wurtzite cobalt(II) oxide / r²SCAN+U / bulk modulus K: 144 GPa [expt.: CoO (halite, Fm-3m): bulk modulus = 191 GPa (298 K, isothermal)]
Fe6GeB2 (Immm, #71), (110) surface / r²SCAN / specific surface energy: 1.91 J/m2
InZnAsSe (R3m, #160) / derived from G0W0 from HSE06 / E_g(G0W0) − E_g(HSE06): 0.36 eV
Cd3Te2Se (Cc) / r²SCAN+rVV10 / D_calc: 5.74 g/cm^3 / decomposition energy ΔE_d (compound minus competing phases): 7 meV/atom / atomization energy per atom: 2.53 eV per atom
Be(OH)2 (beryllium hydroxide) (P2_12_12_1, #19) / HSE / calculated min. direct gap: 7.48 eV
thortveitite-type cobalt pyrophosphate / r²SCAN+U+rVV10 (remark: not an altermagnet) / current spin polarization P (maximized over direction): 0.00 % / maximal altermagnetic spin-splitting energy: 0.00 eV / average altermagnetic spin splitting: 0.000 eV
BaPb2Cl6 (P-31m) / r²SCAN / atomic volume: 35.0 Å^3/atom
Sc2OSe2 (Pnma, #62) / diffusion Monte Carlo on cohesion (with LDA's fixed nodes) / cohesive energy E_coh from diffusion quantum Monte Carlo: 5.61 eV per atom
alpha-manganese tetrafluoride, (101) surface / r²SCAN+U / ionization potential: 10.05 eV
RuFeNd (Imma, #74) / r²SCAN / atomic volume: 18.1 Å^3/atom
Sn3Ba4O10 (Cmce, #64) / r²SCANh / formation energy per atom: -2.44 eV per atom
SnSiTe3 (P-31m, #162) / r²SCAN / D_calc: 5.32 g/cm^3 / decomposition energy ΔE_d (compound minus competing phases): -19 meV/atom / atomization energy per atom: 3.13 eV per atom / electronic density of states at the Fermi level N(E_F): 0.41 per eV per atom
clinopyroxene cobalt metagermanate, (010) surface / r²SCAN / specific surface energy: 1.01 J/m2
MoRu7 (P-6m2) / r²SCAN / atomic volume: 13.7 Å^3/atom
NaFeTi3O8 (Cm) / HSE / formation energy per atom: -2.79 eV per atom
Na6Zn(SO4)4·2H2O (P-1), (001) surface / r²SCAN+rVV10 / specific surface energy: 0.42 J/m2